According to HSE06, a Sc–P defect pair (Sc_Si–P_Si) in 4H-carborundum (minimum-energy configuration at every charge state) (remark: not checked against measurements) has a minimum principal component of the elastic dipole tensor for q = 0 (positive = expansive) of 4.9 eV, a second-largest principal component of the elastic dipole tensor for charge state 0 (positive if the defect expands the lattice) of 10.7 eV and a maximum eigenvalue of the elastic dipole tensor Pij for q = 0 (positive = expansive) of 14.5 eV. At the HSEsol level, a Ta–In defect pair (Ta_Hf–In_Hf) in monoclinic hafnium dioxide (minimum-energy configuration at every charge state) (remark: the supercell may bias an open shell's anisotropy; not checked against measurements) shows a lowest principal value of the defect elastic dipole, q = +1, Fermi energy at the valence-band maximum (expansion positive) of -4.1 eV, a P2 (principal elastic dipole components ordered P1 ≤ P2 ≤ P3, positive = expansive), q = +1, EF = E_VBM of -0.2 eV and a maximum principal elastic dipole, charge +1, EF − E_VBM = 0 (positive for expansion) of 1.7 eV. According to r2SCAN, a Ge–Ca defect pair (Ge_Al–Ca_Al) in wurtzite aluminium nitride in #186 (minimum-energy configuration at every charge state) (remark: the pair may not be bound; not checked against measurements) has a lowest principal value of the defect elastic dipole, q = -2, Fermi energy at the valence-band maximum (expansion positive) of 21.1 eV, a P2 (principal elastic dipole components ordered P1 ≤ P2 ≤ P3, positive = expansive), q = -2, EF = E_VBM of 32.4 eV and a maximum principal elastic dipole, charge -2, EF − E_VBM = 0 (positive for expansion) of 34.0 eV. At the HSEsol level, an Y–Y defect pair (Y_Hf–Y_Hf) in zircon-type hafnium(IV) silicate (minimum-energy configuration at every charge state) (remark: the supercell may bias an open shell's anisotropy; not checked against measurements) shows a minimum principal component of the elastic dipole tensor for q = 0 (positive = expansive) of 23.3 eV, a second-largest principal component of the elastic dipole tensor for charge state 0 (positive if the defect expands the lattice) of 25.7 eV and a maximum eigenvalue of the elastic dipole tensor Pij for q = 0 (positive = expansive) of 31.6 eV. At the HSE06 level, Mg on Si's site next to Mg on Si's site in α-quartz SiO2 in P3221 (in its lowest form at each charge) (remark: the supercell may bias an open shell's anisotropy; depends on the cell's size; not checked against measurements) shows a lowest principal value of the defect elastic dipole, q = -1, Fermi energy at the valence-band maximum (expansion positive) of -1.9 eV, a P2 (principal elastic dipole components ordered P1 ≤ P2 ≤ P3, positive = expansive), q = -1, EF = E_VBM of 7.9 eV and a maximum principal elastic dipole, charge -1, EF − E_VBM = 0 (positive for expansion) of 14.7 eV. At the DD-r2SCAN level, Hf on Al's site next to interstitial O in α-Al2O3 in R-3c (in its lowest form at each charge) (remark: not checked against measurements) shows a lowest principal value of the defect elastic dipole, q = -1, Fermi energy at the valence-band maximum (expansion positive) of 19.8 eV, a P2 (principal elastic dipole components ordered P1 ≤ P2 ≤ P3, positive = expansive), q = -1, EF = E_VBM of 34.6 eV and a maximum principal elastic dipole, charge -1, EF − E_VBM = 0 (positive for expansion) of 40.6 eV. At the HSE06 level, a Hg atom occupying a Ge lattice site (Hg_Ge) in rutile germanium oxide (minimum-energy configuration at every charge state) (remark: the supercell may bias an open shell's anisotropy; not checked against measurements) shows a lowest principal value of the defect elastic dipole, q = -1, Fermi energy at the valence-band maximum (expansion positive) of 16.2 eV, a P2 (principal elastic dipole components ordered P1 ≤ P2 ≤ P3, positive = expansive), q = -1, EF = E_VBM of 27.4 eV and a maximum principal elastic dipole, charge -1, EF − E_VBM = 0 (positive for expansion) of 33.2 eV. According to r2SCAN, a vacancy–Mg defect pair (V_Al–Mg_Al) in rhombohedral lanthanum aluminum oxide in #167 (minimum-energy configuration at every charge state) (remark: rough, as the host's stress is far from linear; the pair may not be bound; not checked against measurements) has a lowest principal value of the defect elastic dipole, q = -4, Fermi energy at the valence-band maximum (expansion positive) of 19.4 eV, a P2 (principal elastic dipole components ordered P1 ≤ P2 ≤ P3, positive = expansive), q = -4, EF = E_VBM of 22.7 eV and a maximum principal elastic dipole, charge -4, EF − E_VBM = 0 (positive for expansion) of 23.4 eV. According to DD-r2SCAN, a F–F defect pair (F_i–F_i) in calcium difluoride (CaF2) in #225 (minimum-energy configuration at every charge state) (remark: the spin is unsure; the supercell may bias an open shell's anisotropy; not checked against measurements) has a lowest principal value of the defect elastic dipole, q = +1, Fermi energy at the valence-band maximum (expansion positive) of 8.9 eV, a P2 (principal elastic dipole components ordered P1 ≤ P2 ≤ P3, positive = expansive), q = +1, EF = E_VBM of 10.9 eV and a maximum principal elastic dipole, charge +1, EF − E_VBM = 0 (positive for expansion) of 11.7 eV. According to HSE06, Ca on Ga's site next to interstitial Li in β-Ga2O3 in C2/m (in its lowest form at each charge) (remark: the supercell may bias an open shell's anisotropy; not checked against measurements) has a lowest principal value of the defect elastic dipole, q = +1, Fermi energy at the valence-band maximum (expansion positive) of 12.7 eV, a P2 (principal elastic dipole components ordered P1 ≤ P2 ≤ P3, positive = expansive), q = +1, EF = E_VBM of 22.3 eV and a maximum principal elastic dipole, charge +1, EF − E_VBM = 0 (positive for expansion) of 27.6 eV. According to r2SCAN, a F–Ga defect pair (F_i–Ga_In) in cubic indium sesquioxide (minimum-energy configuration at every charge state) (remark: not checked against measurements) has a lowest principal value of the defect elastic dipole, q = -1, Fermi energy at the valence-band maximum (expansion positive) of -5.6 eV, a P2 (principal elastic dipole components ordered P1 ≤ P2 ≤ P3, positive = expansive), q = -1, EF = E_VBM of -1.6 eV and a maximum principal elastic dipole, charge -1, EF − E_VBM = 0 (positive for expansion) of 0.5 eV. At the DD-r2SCAN level, a Fe atom occupying a Sn lattice site (Fe_Sn) in tetragonal rutile tin(IV) oxide (minimum-energy configuration at every charge state) (remark: the supercell may bias an open shell's anisotropy; not checked against measurements) shows a lowest principal value of the defect elastic dipole, q = +1, Fermi energy at the valence-band maximum (expansion positive) of -15.8 eV, a P2 (principal elastic dipole components ordered P1 ≤ P2 ≤ P3, positive = expansive), q = +1, EF = E_VBM of -15.2 eV and a maximum principal elastic dipole, charge +1, EF − E_VBM = 0 (positive for expansion) of -9.6 eV. According to r2SCAN, interstitial Zr (Zr_i) in hexagonal lanthanum(III) oxide in #164 (lowest-energy state along the hop path) (remark: a rival form or path lies close; the supercell may bias an open shell's anisotropy; not checked against measurements) has a lowest principal value of the defect elastic dipole, q = +2, Fermi energy at the valence-band maximum (expansion positive) of 8.9 eV, a P2 (principal elastic dipole components ordered P1 ≤ P2 ≤ P3, positive = expansive), q = +2, EF = E_VBM of 8.9 eV and a maximum principal elastic dipole, charge +2, EF − E_VBM = 0 (positive for expansion) of 10.6 eV. According to DD-r2SCAN, a Si–Cd defect pair (Si_Ga–Cd_Ga) in wurtzite gallium mononitride in #186 (minimum-energy configuration at every charge state) (remark: not checked against measurements) has a lowest principal value of the defect elastic dipole, q = +1, Fermi energy at the valence-band maximum (expansion positive) of 1.8 eV, a P2 (principal elastic dipole components ordered P1 ≤ P2 ≤ P3, positive = expansive), q = +1, EF = E_VBM of 3.6 eV and a maximum principal elastic dipole, charge +1, EF − E_VBM = 0 (positive for expansion) of 8.2 eV. According to HSE06, interstitial Fe in monoclinic ZrO2 in P21/c (in the lowest form on its migration path) (remark: the supercell may bias an open shell's anisotropy; not checked against measurements) has a minimum principal component of the elastic dipole tensor for q = 0 (positive = expansive) of 2.0 eV, a second-largest principal component of the elastic dipole tensor for charge state 0 (positive if the defect expands the lattice) of 7.7 eV and a maximum eigenvalue of the elastic dipole tensor Pij for q = 0 (positive = expansive) of 15.5 eV. At the DD-r2SCAN level, a tellurium divacancy (V_Te–V_Te) in zincblende cadmium(II) telluride in #216 (minimum-energy configuration at every charge state) (remark: not checked against measurements) shows a lowest principal value of the defect elastic dipole, q = +2, Fermi energy at the valence-band maximum (expansion positive) of 4.4 eV, a P2 (principal elastic dipole components ordered P1 ≤ P2 ≤ P3, positive = expansive), q = +2, EF = E_VBM of 6.4 eV and a maximum principal elastic dipole, charge +2, EF − E_VBM = 0 (positive for expansion) of 7.2 eV.